Simulation summary

monoclinic Zr$_2$SeTe$_3$ (Pm); HSE06+D3(BJ); electronic DOS in a window of about ±0.2 eV centered on the Fermi energy 0.070 states/eV per atom
Mn4AlSnC2 (P-6m2), neutral C vacancy, 32-atom cell, from the pure elements; SevenNet-l3i5 (machine-learned potential) (remark: not the ground state; doubtful: it relaxed to a cell whose proportions differ from the given one's by over 8%); defect formation enthalpy ΔH$_f$ 0.4 eV
orthorhombic intermetallic NbIr (Pnma); PBEsol; formation enthalpy -0.5 eV per atom
monoclinic VMo$_3$Te$_2$Se$_6$ (Pm); r2SCAN+D3(BJ); atomic volume 21 Å3/atom
epsilon-dititanium nitride, point defect H$_\text{i}^{0}$, 24-atom cell; revTPSS; electronic DOS in a window of about ±0.4 eV centered on the Fermi energy 0.476 states/eV per atom
(110)-oriented tetragonal intermetallic MgRuGa surface (I4mm), 9.0 Å film; r2SCAN; surface formation energy 1.6 J/m²
tetragonal Tm$_2$Ba$_3$O$_5$Cl$_2$ (I4/mmm); r2SCAN (remark: doubtful); computed largest spacing between adjacent energy levels near the Fermi level 1.468 eV
hexagonal calcium carbide CaC$_6$ (P6$_3$/mmc), point defect B$_\text{C}$, 2.08% B; r2SCAN; unit cell dimension a 4.342 Å; c lattice constant 8.903 Å; average distance from the dopant site to its 3 nearest neighbors 1.500 Å; volumetric strain based on volume per atom -0.081 %
rhombohedral AcOH (R$\bar{3}$m); HSE06; computed largest spacing between adjacent energy levels near the Fermi level 4.417 eV; computed energy gap between occupied and unoccupied states 4.417 eV
(110)-oriented tetragonal intermetallic Co$_4$Pt$_3$Pd$_2$Ni surface (P4/mmm), 7.5 Å film; MACE-MPA-0 (machine-learned potential); surface formation energy 1.9 J/m²
(100)-oriented tetragonal intermetallic Mg$_5$In$_2$Ga surface (I4/mmm), 6.7 Å film; HSE06; work function φ 3.8 eV
SrV3O8 (C2/m), (100) surface, 4.3 Å film; r2SCAN; largest single-site spin moment (m$_{max}$) 0.424 μB
HfO2 (P42/nmc), Fe substituting for Hf, 12.5% Fe; r2SCAN; M$_{tot}$ per cell 4 μB; largest single-site spin moment (m$_{max}$) 3.333 μB
Cu4MnTeSe3 (Cm); PBEsol+DMFT; largest screened d-shell local moment in the paramagnetic phase 3.794 μB; maximum short-time (τ = 0) d-shell moment 3.921 μB
(10$\bar{1}$0)-oriented trigonal Pb$_6$STe$_5$ surface (P$\bar{3}$m1), 11.7 Å film; optPBE-vdW; E$_{vac}$ − E$_{CBM}$ 4.3 eV
calcium magnesium fluoride CaMgF$_4$, film, in (001) orientation,, about 8 Å thick (on the ordered crystal's own axes); LDA; E$_{vac}$ − E$_{CBM}$ 1.9 eV